Within PBEsol, the close-packed B-type step (triangular microfacet) on the (111) surface of nickel (space group Fm3̄m) (non-reconstructed (553) vicinal slab, 1 ML step height, 9.2 Å terrace width) is found to have a decrease in step formation energy per step period upon structural relaxation of 55 meV, a broken-bond count per step-edge repeat length (terrace contribution subtracted, neighbour cut-off 2.94 Å) of 2, a step-edge repeat length of 2.45 Å and a h_step of 2.00 Å.

The step edge parallel to [001] between (110) terraces of elemental rhodium (space group Fm3̄m) (non-reconstructed (650) vicinal slab, 1 ML step height, 14.7 Å terrace width) was studied in PBEsol, where its decrease in step formation energy per step period upon structural relaxation equals 18 meV, its broken-bond count per step-edge repeat length (terrace contribution subtracted, neighbour cut-off 3.20 Å) equals 1, its step-edge repeat length equals 3.77 Å and its h_step equals 1.33 Å.